Computed values

At the r²SCAN level, an O atom (bonded to 2 In and 2 Zn; 3.99 Å from the defect) at an O vacancy (charge +2; the missing O was bonded to 3 In; nearest metals In at 2.3 Å, In at 2.6 Å, In at 2.6 Å, Zn at 2.9 Å and In at 2.9 Å) in amorphous InGaZnO_x (In/Ga/Zn molar ratio 5/1/3) (remark: not checked against measurements; a learned potential made the glass; without the cell's charged background, about 0.2 eV higher per unit of positive charge; with the core hole its sign may differ) shows an O 1s binding energy shift without final-state effects, relative to the O average in the defect-free film of 0.03 eV and an initial-state contribution to the O 1s binding energy shift, referenced to the same atom with no defect present of 0.07 eV.
According to scalar-relativistic r²SCAN, the Ca + Pb system (two neutral atoms in free space) (best candidate found for the electronic ground state) has a highest occupied molecular orbital energy at a separation of 0.3 Å of -4.77 eV, a highest occupied molecular orbital energy at a separation of 0.35 Å of -4.58 eV, a highest occupied molecular orbital energy at a separation of 0.4 Å of -3.30 eV, a highest occupied molecular orbital energy at a separation of 0.45 Å of -2.95 eV, a highest occupied molecular orbital energy at a separation of 0.5 Å of -2.99 eV and a highest occupied molecular orbital energy at a separation of 0.6 Å of -3.33 eV.
At the r²SCAN-D4/SMD//B3LYP-D4 with no outer waters and a literature proton hydration energy level, the aqueous equilibrium C3H4N2 ⇌ C3H3N2⁻ + H⁺ (ligand, in any protonation state: imidazole) (remark: the same calculation in ωB97M-V/SMD missed its lab check; the method's mean absolute error on like measurements is 3.4 log units) shows a dissociation constant (pKa, 25 °C) of 18.6.
At the r²SCAN+rVV10 level, the etch step (*N)SiF3 + HCOOH(g) → *NH + SiF3(OCHO)(g) (HCOOH breaking the last Si-N back bond; once the site has reacted with 2 HF) on β-Si3N4(0001) with a NH2 coverage of 6.0 nm⁻² and a NH coverage of 6.0 nm⁻² (surface unit cell of 1.50 nm²) (remark: this method missed its lab check on barriers) shows an Ea from the adsorbed state of 0.84 eV, an energy of the transition state relative to the isolated reactants of 0.08 eV, an Ea,rev (from an intermediate) of 1.15 eV and an overall energy barrier, desorption included (largest energy rise from any state to any later state) of 1.01 eV.
According to r²SCAN on r²SCAN+rVV10 geometries, an O atom (in C6H14O3V; bonded to V; accepting an H bond from O) of the adsorbed product of the step O-H* + VO(OiPr)3 → O-VO(OiPr)2* + iPrOH on α-cristobalite SiO2(101) with 4.9 single silanols per nm² (coverage 0.61 per nm²) (remark: the product may have lower forms) has a net Bader charge of the oxygen atom in the ground state of -0.79 e, a QTAIM charge of O in the presence of the core hole, including the hole's charge of -0.51 e and a Bader electrons gained by the adsorbate upon core-hole creation (overestimates the charge transfer) of 0.22.
According to rev-vdW-DF2//r²SCAN+rVV10, the reaction Mg* + HfCl4(g) → [1 Hf in Mg's place, with 2 Cl adsorbed]* + MgCl2(g) at a top Mg atom (originally bonded to 5 O) on adsorbate-free MgO(100) (surface unit cell of 1.41 nm²) (remark: not checked against measurements) has a reaction energy of the conversion of -0.91 eV.
According to LAK on r²SCAN geometries, an O atom (neighbours Ga at 1.80 Å (which has 4 O), Ga at 1.83 Å (4 O), In at 2.32 Å (4 O); 2.3 Å from the defect) at an O vacancy (charge +1; the missing O was bonded to 1 In and 2 Ga; nearest metals In at 1.2 Å, Ga at 2.6 Å, Ga at 3.1 Å, Ga at 3.3 Å and Zn at 3.4 Å) in amorphous InGaZnO_x (In/Ga/Zn molar ratio 1/4/1) (remark: a learned potential made the glass; this form is never the stable one in HSE06) has a s-orbital spin population in the atom's PAW sphere of 0.008 electrons and a p-projected spin density integrated over the atomic PAW sphere of 0.054 electrons.
According to transition-state theory on PBE0-D3(BJ), the gas-phase reaction TaF4(NHMe) → TaHF4 + HN=CH2 (remark: not checked against measurements; the saddle lies below the separated products) has a log10 of the high-pressure-limit rate constant in s⁻¹ at 200 °C of -10.0, a log10 of the high-pressure-limit rate constant in s⁻¹ at 300 °C of -6.0 and a log10 of the high-pressure-limit rate constant in s⁻¹ at 400 °C of -3.2.
According to r²SCAN with semicore states, an In atom (bonded to 5 O at 2.08 to 2.42 Å) in amorphous In-Zn oxide (In:Zn = 1:1) (defect-free, quenched sample 2) (remark: such values missed their lab check, which had only other elements; a learned potential made the glass) has a nuclear quadrupole interaction constant C_Q(¹¹⁵In) of 174 MHz.
According to ωB97M-V/SMD//B3LYP-D4, the Si(NH2)2(OH)-NHSiH3 + N(CH3)4⁺/OH⁻ reaction in water (Si–N cleavage, silicon nitride cluster model) (1 M pre-complexed etchant, +3 explicit H2O, associative route) (remark: this method missed its lab check) has a relative Gibbs energy of the post-reaction complex (25 °C, separated reactants as zero) of -29.9 kJ/mol.
According to transition-state theory on r²SCAN+rVV10, a lone N ad-atom on Ta(110) (remark: this method missed its lab check on barriers) has a hopping rate per path in the easiest direction at 25 °C of 4e-14 s⁻¹, a hopping rate per path in the easiest direction at 100 °C of 7.5e-09 s⁻¹, a hopping rate per path in the easiest direction at 250 °C of 0.0078 s⁻¹ and a hopping rate per path in the easiest direction at 400 °C of 17 s⁻¹.
According to optB88-vdW//rev-vdW-DF2, the formation of Ir(1,5-COD)* and cyclo[C(CHCH3)CHCHCHCH]* from Ir(cyclo[C(CHCH3)CHCHCHCH])(1,5-COD)* on Ir(211) (cod: 1,5-cyclooctadiene) (remark: the same calculation in rev-vdW-DF2 missed its lab check; the barrier may be far too high, as the path may not begin at the reactant's lowest pose) has an intrinsic activation energy of the surface step, from the adsorbed reactant of 0.70 eV.
At the HSE06 on r²SCAN geometries level, a Ga atom (bonded to 4 O; 3.45 Å from the defect) at interstitial H (charge -1; as H on metal; nearest metals In at 1.7 Å, Ga at 2.7 Å, Zn at 3.0 Å, Zn at 3.3 Å and Ga at 3.5 Å) in underdense amorphous InGaZnO4 of density 5.24 g/cm³ (remark: such values missed their lab check; a learned potential made the glass; usually not the lowest form at this charge) shows a ⁷¹Ga C_Q of 17.3 MHz.
According to RPBE//rev-vdW-DF2, the conversion of adsorbed Ir(C2H5)F5 and adsorbed hydrogen into adsorbed IrF5 and adsorbed C2H6 on Al/Ir-terminated IrAl(110) (remark: this method puts whole depositions too far uphill) has a reaction energy for separately adsorbed reactants and products of -1.00 eV.
According to rev-vdW-DF2, adsorbed Al(CH2CHCH2)I2 on Al/Rh-terminated RhAl(110) (remark: some starts fell apart, so it may be short-lived) has a change in zero-point vibrational energy (ZPVE) upon adsorption of 0.01 eV, a total net Bader charge summed over the adsorbate atoms of 0.29 e, a Δφ on adsorption at 1.01 nm² per adsorbate of -0.62 eV and a highest adsorbate normal-mode frequency (harmonic approximation) of 3060 1/cm.
According to CCSD(T)//ωB97X-D3(BJ), the gas-phase dissociative ionization e⁻ + Sb(SiMe3) → Sb⁺ + SiMe3 + 2 e⁻ (remark: not checked against measurements; an atom's spin-orbit lowering may be too small) has a thermochemical threshold at 0 K of 10.91 eV.
At the r²SCAN level, (H2)_i in amorphous In–Ga–Zn–O (In:Ga:Zn = 10:1:1) (Fermi level at the bottom of the conduction band, with H2 gas as the reference state) (remark: a learned potential made the glass; not checked against measurements) shows a standard deviation in the energy of formation of non-dissociated H2 across sites adjoining voids (net charge 0) of 0.15 eV.
According to detailed balance with unit sticking on r²SCAN+rVV10//rev-vdW-DF2, SiH3N(CH3)2* on Si-terminated TiSi2(021) (C49 phase, cell with a < c < b) (remark: the same calculation in rev-vdW-DF2 missed its lab check on binding energies; the surface itself rearranges) has a log10 of the desorption rate constant in s⁻¹ at 200 °C of 5.0, a log10 of the desorption rate constant in s⁻¹ at 300 °C of 7.4 and a log10 of the desorption rate constant in s⁻¹ at 400 °C of 9.1.
According to HSE, B on C's site next to interstitial H in 3C-SiC (F-43m) (in its lowest form at each charge) (remark: not checked against measurements) has a V_rel (q = +1, EF = VBM) of 6.1 Å3, a relaxation volume ΔV_rel of the +1 charge state, Fermi energy at the conduction band edge of 5.7 Å3, a min. slope of formation energy vs. (001) biaxial tensile strain across orientational variants of the defect, q = +1, EF = VBM of -125 meV/%, a largest (most positive) strain derivative of the formation energy among defect orientations, (001) biaxial tension, charge state +1, Fermi level at the valence band maximum of -112 meV/%, a strain derivative of the defect formation energy for uniaxial stress along [110] (tensile strain positive), charge state +1, EF at the VBM, minimum over defect orientations of -115 meV/% and a max. dE_f/dε over orientations (uniaxial stress ∥ [110], tensile ε > 0, q = +1, EF = E_VBM) of -18 meV/%.
According to PBE0-D3(BJ)//ωB97X-D3(BJ), the gas-phase ion-pair formation e⁻ + MoO2(NH2) → MoO2⁺ + NH2⁻ + e⁻ (remark: not checked against measurements) has a thermochemical threshold at 0 K of 12.27 eV.
According to HISS, N vacancy close to the Si(001)/Si3N4 interface (d = 3.7 Å into a-Si3N4 from interface 1, 3 Si nearest neighbors, EF − EV(Si) = 0, N2-molecule chemical potential) (remark: one site in one model; not checked against measurements) has a defect formation energy E_f for q = +1 of 4.31 eV, a defect formation energy E_f for q = 0 of 5.10 eV and a defect formation energy E_f for q = -1 of 6.09 eV.
According to optB86b-vdW on r²SCAN geometries, Cu dissolved in WSi2 (tungsten silicide) (#139) (chemical potentials bounded by the elemental phases or spontaneous vacancy formation, competing compounds not considered) (remark: not checked against measurements; may not be converged with the cell's size; this route is in doubt) has an equilibrium Ea for interstitial diffusion from the ground-state site, W-rich of 5.79 eV and an equilibrium Ea for interstitial diffusion from the ground-state site, Si-rich of 5.33 eV.
At the RPBE level, a titanium-site vacancy in Al3Ti (titanium trialuminide) (#139) (tetragonal D0_22-ordered, space group I4/mmm (No. 139)) (remark: the same calculation in r2SCAN missed its lab check on diffusion in compounds) shows a migration barrier in the basal plane of 2.60 eV and a basal-plane diffusion activation energy Q, E_f + Em, stoichiometric composition at 300 °C of 3.90 eV.
According to LAK on r²SCAN geometries, a Zn atom (neighbours O at 1.95, 1.98 and 2.01 Å; H at 1.78 and 1.86 Å; nearest metal Zn at 2.94 Å; 1.78 Å from the defect) at an O vacancy holding two H (charge +1; as two H on metals; the missing O was bonded to 1 In and 3 Zn; nearest metals Zn at 1.9 Å, Zn at 2.1 Å, Zn at 2.2 Å, In at 2.4 Å and Zn at 3.0 Å) in amorphous In-Zn oxide (In:Zn = 1:3) (remark: a learned potential made the glass; the structure isn't a minimum in HSE06; the isotropic part lacks core polarization; this form is never the stable one in HSE06) has a ⁶⁷Zn Fermi contact coupling constant of -28.6 MHz, a smallest-magnitude principal value of the ⁶⁷Zn hyperfine tensor of -16.6 MHz, a ⁶⁷Zn hyperfine coupling Ayy (intermediate-magnitude principal value) of -28.0 MHz and a principal value of A(⁶⁷Zn) with the largest magnitude of -41.0 MHz.